Computed values

ωB97M-V/SMD//B3LYP-D4 gives the first transition state in the aqueous cleavage of the Si-O bond of Si(OH)3-OH by F⁻ (4 further explicit waters, etchant at 1 mol/L, associative path; at this point: Si-F forms) a Wiberg bond index of the Si–O bond to the leaving group of 0.71, an IAO partial charge of the central Si of 1.90 e, a net atomic charge of the leaving O from IAO population analysis of -0.93 e and a bond order (Wiberg) of the nascent Si–F bond of 0.24.
r2SCAN ΔSCF on r2SCAN+rVV10 geometries gives a Si atom (bonded to 3 H and N, and to 2 O of the surface) of intact adsorbed trisilylamine on ZrO2(-111) (monoclinic, hydroxylated, bridging OH at 4.5 nm⁻²) (coverage 0.75 per nm²) (remark: not checked against measurements) a Si 2p3/2 binding energy shift relative to Si bonded to 3 H and N in gas-phase SiH3(NSi2H6) of -1.60 eV, an initial-state part of the Si 2p3/2 binding-energy shift relative to Si bonded to 3 H and N in gas-phase SiH3(NSi2H6) of 0.09 eV and a final-state part of the Si 2p3/2 binding-energy shift vs. Si bonded to 3 H and N in gas-phase SiH3(NSi2H6) of -1.69 eV.
HSE06 at r2SCAN's lattice gives B on Ga's site next to a vacancy of Ga in wurtzite GaN in P63mc (charge -2, C1 symmetry) (remark: the defect has a further local mode, which wasn't calculated) an average distance between the defect B atom and 2 neighboring N atoms of 1.621 Å.
HSE06 ΔSCF on r2SCAN+rVV10 geometries predicts that an F atom (bonded to Si of the surface; one of 3 alike) of reacted octafluorocyclobutane (split into C4F5 (on N and Si) and 3 × F (on Si)) on bare β-Si3N4 (0001) surface (coverage 0.67 per nm²) (remark: not checked against measurements; the surface is metastable, as it has a lower form; other products may be lower) has a chemical shift ΔE_b of the fluorine 1s binding energy relative to fluorine bonded to carbon in C4F8 vapour of -3.18 eV.
HSE06 predicts that interstitial carbon close to the interface of Al2O3 with the (0001) face of 4H-SiC (0.5 Å into the amorphous Al2O3 from interface 2, the C face, (000-1), of 4H-SiC against Al2O3, bonded to 1 C + 3 Si at charge +2, bonded to 2 Al + 1 C + 1 Si at charge -4) (remark: one site in one model; includes a wider rearrangement of the stack; involves a charge that breaks a bond of the interface's own; not converged with the cell's size; its depth differs with its charge; this method missed its lab check) has an effective Hubbard correlation energy U of the defect at charge 0 of 1.40 eV.
rev-vdW-DF2//r2SCAN+rVV10 predicts that the etch step SF6(g) → F (on 2 Au) + SF5 (on 2 Au), where the SF5 is held only through its F, with no bond from its S to the surface (SF6 breaking its S-F bond) on uncovered Au(111) surface (1.16 nm² cell) (remark: not checked against measurements; a higher saddle may lie on the way; the saddle covers only a later part of the step; the saddle may be that of another motion) has an E_a from the adsorbed state of 0.40 eV, a transition state energy with respect to the separated reactants of 0.23 eV and a highest overall barrier between any state and a later state on the energy profile of 0.40 eV.
ωB97M-V without VV10//ωB97X-D3(BJ) gives gaseous SiCl3(hfac) (name: trichloro(hexafluoroacetylacetonato)silane) (remark: not checked against measurements) a mean electronic polarisability at zero frequency of 19.8 Å³.
RPBE on rescaled r2SCAN geometries gives the point defect Br(i) in TaC in Fm-3m (Br takes a site of C and pushes that atom out, under 1 bar of Br2, if no compound forms) (remark: not checked against measurements; the small cell strains the interstitial, raising its energy) a log₁₀ solubility of Br (Br/host atomic ratio) at 100 °C of -148.7, a log₁₀ solubility of Br (Br/host atomic ratio) at 400 °C of -84.4 and a log₁₀ solubility of Br (Br/host atomic ratio) at 800 °C of -54.5.
r2SCAN predicts that N on S's site next to Ta on W's site in 2H-WS2 in P63/mmc (2H polytype, at the measured lattice, charge -1, Cs symmetry, local vibrational mode: the 4th highest of 4, mostly of atoms other than the defect's N, in a phonon gap) (remark: its lab check passed, but had no case like this) has an ω_harm of 197 cm⁻¹.
LAK with a full core hole on r2SCAN geometries predicts that an O atom (of a hydroxyl; neighbours Zn at 1.94 Å (which has 4 O), In at 2.06 Å (5 O); H at 0.987 Å; 0.99 Å from the defect) at interstitial H (charge +1; as a hydroxyl; nearest metals Zn at 2.5 Å, In at 2.7 Å, Zn at 2.7 Å, In at 2.8 Å and In at 3.5 Å) in amorphous In-Ga-Zn oxide (In:Ga:Zn = 2:1:2) (1 eV broadening, energy scale calibrated to ZnO's measured peak) (remark: such values missed their lab check; a learned potential made the glass; includes a lasting rearrangement of the glass) has an onset energy of the oxygen K-edge NEXAFS spectrum at the 0.25 Mb level of 533.32 eV, an E_centroid (O K-edge XAS, 528–548 eV) of 539.36 eV and a photon energy hν of the single maximum in the O K-edge photoabsorption cross-section of 539.0 eV.
HSE06 gives the Al(Zn)–Ag(Zn) center in ZnO (charge +1, spin 1/2, about C1 symmetry, nucleus: Zn with 4 O at 1.95 to 2.03 Å, 3.35 Å from the atom with the most spin) (remark: the isotropic part lacks core polarization) an a_iso(⁶⁷Zn) of -8.10 MHz and a ⁶⁷Zn dipolar hyperfine coupling T (A∥ = a_iso + 2T) of -0.95 MHz.
harmonic transition-state theory on rev-vdW-DF2 predicts that Si3H8* + F* → SiH3SiH2SiH2* + HF* at the Si-terminated (10-12) facet of TaSi2 with 15.7 F per nm² already preadsorbed (1.53 nm² cell) (remark: this method missed its lab check on clean surfaces' barriers; the surface itself rearranges; the layer rearranges into a lower form than its reference; the layer has a lower arrangement that the search missed; the barrier may be far too high, as the path may not begin at the reactant's lowest pose; the layer rearranges into a higher form than its reference, and a lower one may exist; the search may have missed a lower arrangement of the layer; may include a further rebuilding of the surface) has a base-10 logarithm of the per-site reverse rate constant in s⁻¹ at 300 °C and unit coverages of -4.2.
ωB97M-V//ωB97X-D3(BJ) predicts that the reaction of ScBr2I with HI to form ScBrI2 and HBr in the gas phase (remark: this method missed its lab check on transition metals' reaction enthalpies) has a Δ_rH(298 K) of 13.7 kJ mol⁻¹, a ΔG_rxn (100 °C, 1 bar) of 14.2 kJ mol⁻¹, a ΔG_rxn (200 °C, 1 bar) of 14.4 kJ mol⁻¹, a ΔG_rxn (300 °C, 1 bar) of 14.6 kJ mol⁻¹ and a ΔG_rxn (400 °C, 1 bar) of 14.8 kJ mol⁻¹.
r2SCAN+rVV10 gives the short-circuited Au/o-ZrO2/Au heterostructure (polar Pca2_1 phase, all layers (111)-oriented) (6 cation planes thick, fcc Au strained to fit the film, abrupt single-domain model, polarization counted from cubic fluorite) (remark: not checked against measurements; the electrode is strained by up to 6.8%; an electrode reconstructed) an out-of-plane electric field E_film (negative if opposed to the polarization P) of -2.1 MV/cm.
HSE06+D3(BJ)//r2SCAN+rVV10 gives Nb_6 cluster on monolayer MoSe2 (lowest form found, unreacted with the surface) (remark: the same calculation in r2SCAN+rVV10 missed its lab check; rests on an intact structure that is metastable against reacting with the surface) a ΔE of fission into supported clusters of size 4 and 2 of 4.40 eV.
HSE06 predicts that the W(Hf)–C(O) center in m-HfO2 (in its lowest form at each charge) (remark: the supercell may bias an open shell's anisotropy; not checked against measurements) has a P_min (q = -1, E_F at VBM), lowest principal value of the elastic dipole tensor P_ij (P > 0 for expansion) of -4.4 eV, an elastic dipole tensor, middle principal component, q = -1, E_F at VBM, positive if the defect expands the lattice of 4.1 eV and a highest principal component of the elastic dipole tensor, P_max (charge state -1, Fermi level at the valence band maximum, positive for expansion of the host) of 8.0 eV.
ωB97M(2) with measured sublimation enthalpies and rev-vdW-DF2's formation energy of the solid predicts that the reaction Cu(P(CH3)3)(acac)(g) + 3/2 [Al(N(CH3)2)3]2(g) → CuAl2(s) + Al(N(CH3)2)2(acac)(g) + P(CH3)3(g) + 7/2 HN(CH3)2(g) + 7/2 CH3NCH2(g) (acac: acetylacetonate) (remark: the same calculation in ωB97M-V missed its lab check) has a ΔH_rxn(298 K) of 6.79 eV.
r2SCAN ΔSCF predicts that a Zn atom (with a share of the trapped electrons; neighbours O at 2.01, 2.02 and 2.26 Å; nearest metal Zn at 2.84 Å; 1.58 Å from the defect) at an O vacancy with one H 2.3 Å away (charge -1; as H on metal; the missing O was bonded to 2 In and 2 Zn; the metals nearest to the vacant site are Zn at 1.6 Å, In at 1.8 Å, Zn at 1.9 Å, In at 2.3 Å and Ga at 3.4 Å) in amorphous InGaZnO4 quenched at 270 K/ps (remark: not checked against measurements; a learned potential made the glass; it may ionize in a larger cell; metals trap two of the electrons, and in HSE06 such forms are almost never as stable as charge +1; without the cell's charged background, about 0.2 eV higher per unit of positive charge) has a Zn 2p BE shift vs. mean Zn BE of the defect-free film of 0.03 eV.
r2SCAN with half a core hole predicts that an O atom (neighbours Ga at 1.90 Å (which has 4 O), Ga at 1.90 Å (5 O), Ga at 2.12 Å (5 O), Zn at 2.14 Å (4 O); 3.09 Å from the defect) at an O vacancy (charge +2; the missing O was bonded to 3 Ga and 1 Zn; nearest metals Ga at 2.1 Å, Ga at 2.3 Å, Ga at 2.8 Å, Zn at 2.9 Å and Ga at 3.1 Å) in a-GaZnO (Ga:Zn = 5:1) (1 eV broadening, energy scale calibrated to ZnO's measured peak) (remark: not checked against measurements; a learned potential made the glass; includes a lasting rearrangement of the glass) has a X-ray absorption cross-section σ at O K-edge peak 1 of 2 of 0.96 Mb and an oxygen K-edge photoabsorption cross section at peak 2 of 2 of 1.45 Mb.
r2SCAN predicts that vacancy-assisted Li migration in NiSi2 in Fm-3m (on Si's site, paired with a vacancy of Si) has a net Bader charge of the Li atom in the transition state of 0.84 e, a local magnetic moment on Li in the transition state of 0 μ_B, a relaxation volume at the saddle point of -9.4 Å³, a shortest Li-Ni interatomic distance at the saddle point of 2.44 Å and a shortest Li-Si interatomic distance at the saddle point of 2.60 Å.
r2SCAN+rVV10 predicts that HfO2:Si,Sn (6.25 and 6.25 cat%, respectively) in the monoclinic P21/c phase (stress-free, one quasi-random Hf28Si2Sn2O64 cell) has an effective coordination of O atoms of 3.1 and a mean bond distance of O to its bonded neighbours of 2.073 Å.
PBE0-D3(BJ)/SMD//B3LYP-D4 predicts that Si–O bond cleavage in the silicon oxynitride cluster model Si(NH2)3-OSiH3 by H2PO4⁻ in aqueous solution (3 further explicit waters, etchant at 1 mol/L, an alternative to the lowest path found, associative path) (remark: this method missed its lab check) has a ΔG‡(25 °C, largest rise from reactants or any earlier minimum) of 93.7 kJ mol⁻¹.
r2SCAN+rVV10 gives rhenium cluster containing 5 atoms, supported on copper(100) (unreacted with the surface) (remark: this method missed its lab check) an E(heaped or upright) − E(flat-lying) of -0.71 eV.
ωB97M-V/SMD//B3LYP-D4 with no outer waters predicts that the aqueous conversion of [Ce(C7H4O3)(H2O)6]⁺ (square antiprismatic, doublet, ligand bound by 1 carboxyl O and 1 phenolic O) to [Ce(C7H4O3)(H2O)7]⁺ (capped square antiprismatic, doublet, ligand bound by 1 carboxyl O and 1 phenolic O) (balanced by liquid water; ligand, in any protonation state: salicylate) (remark: not checked against measurements) has a ΔG°(25 °C) of 5.6 kJ mol⁻¹.
RPBE//rev-vdW-DF2 gives Rh(C2H4)2Cp adsorbed on Rh(111) precovered with 7.6 CO per nm² (1.57 nm² cell) (remark: the same calculation in rev-vdW-DF2 missed its lab check on clean surfaces) a formation energy (against Rh(C2H4)2Cp(g)) of 0.41 eV and a change in adsorbate binding energy from the clean surface (positive = weakened, negative = strengthened) of 0.14 eV.
HSE06 predicts that the point defect Hg(In) in bixbyite In2O3 (on the In site with 6 O neighbours at a mean 2.19 Å, net spin 0 μB at charge +1 and 1 μB at charge 0) (remark: such barriers missed their lab check, and real ones can be far lower) has a classical activation energy for electron capture at charge +1, from the CC diagram of 0.10 eV and a Marcus-theory energy barrier to electron capture, initial charge +1 of 0.17 eV.
DD-r2SCAN gives the point defect Sb(Si) in sinoite (Si2N2O) (net spin 0 μB at charge -1 and 1 μB at charge -2) (remark: one charge is never the lowest (negative U); the same atoms are lower as another defect; such barriers missed their lab check, and real ones can be far lower) a classical activation energy for electron capture at charge -1, from the CC diagram of 0.04 eV and a Marcus-theory energy barrier to electron capture, initial charge -1 of 0.03 eV.
ωB97M-V/SMD//B3LYP-D4 gives the aqueous cleavage of the Ti-O bond of TiF3-OTi(OH)3 (a cluster model of TiO2) by F⁻ (3 further explicit waters, etchant at 1 mol/L, a path on which the metal first binds the new group) (remark: this method missed its lab check; includes the metal's uptake of water; the metal may hold too few waters; forms with a further bridge, which can be much lower, were left out) a ΔE_el(separated reactants → reactant complex) of -129.8 kJ mol⁻¹, an electronic energy of TS1 (Ti–F bond formation and H transfer) relative to the separated reactants of -96.8 kJ mol⁻¹ and a ΔE_elec (separated reactants → Int2, bond intact, new metal-bound group other than H2O) of -149.0 kJ mol⁻¹.
r2SCAN predicts that a Zn atom (bonded to 4 O; 2.51 Å from the defect) at interstitial H (charge -1; as H on metal; nearest metals In at 1.8 Å, Ga at 1.9 Å, Zn at 2.5 Å, Zn at 3.2 Å and In at 3.3 Å) in amorphous In-Ga-Zn oxide (In:Ga:Zn = 2:1:3) (remark: not checked against measurements; a learned potential made the glass; usually not the lowest form at this charge; includes a lasting rearrangement of the glass; without the cell's charged background, about 0.2 eV higher per unit of positive charge; with the core hole its sign may differ) has a Zn 1s XPS binding energy shift (initial-state approximation) referenced to the mean of all Zn sites in the defect-free film of -0.31 eV and a Zn 1s binding energy shift in the initial-state approximation, relative to the same atom without the defect of 0.08 eV.
HSE06 on r2SCAN geometries predicts that an O atom (bonded to 2 Ga and 2 Zn; 2.96 Å from the defect) at interstitial H (charge +1; as a hydroxyl; nearest metals Zn at 2.3 Å, Zn at 2.4 Å, Zn at 2.5 Å, Ga at 2.8 Å and Zn at 2.8 Å) in amorphous 1:3:6 indium-gallium-zinc oxide (remark: such values missed their lab check; a learned potential made the glass) has a ¹⁷O quadrupolar coupling constant C_Q of -2.55 MHz.
TASK gives Zn on Al's site near the interface of amorphous Al2O3 on amorphous In3GaZn2O8 (1.2 Å into the amorphous Al2O3 from interface 2, at a site bonded to 4 O) (remark: one site in one model; one charge is only metastable; involves a charge at which the stack's own anions bond to each other; the same calculation in HSE06 missed its lab check) an E_t − E_v (+1/0), a-In3GaZn2O8 of -0.62 eV and an E_t − E_v (+1/-1), a-In3GaZn2O8 of -0.51 eV.
r2SCAN predicts that C diffusing interstitially in TiSi2 in Cmcm (at the highest saddle for diffusion in three dimensions, C next to 3 Si and 2 Ti) has a minimum C-Si distance of 1.81 Å, a minimum C-Ti distance of 2.13 Å, a C offset from the nearest ideal Si position of 1.24 Å and a C jump distance of 1.80 Å.